Calculated properties

| formula | symmetry | case | method | result |
|---|---|---|---|---|
| Ru (ruthenium) | - | - | PBEsol+DMFT | maximum long-time d-shell magnetic moment in the paramagnetic phase 0.095 μ_B; max. d-shell μ_inst 1.585 μ_B; effective mass enhancement 1.186 |
| Hf2PdAu3 | #99 | Ti atom occupying a Hf lattice site (next to 9 Au and 1 Pd), substitution level 1/8 | DFT-PBEsol | substitution energy 0.45 eV |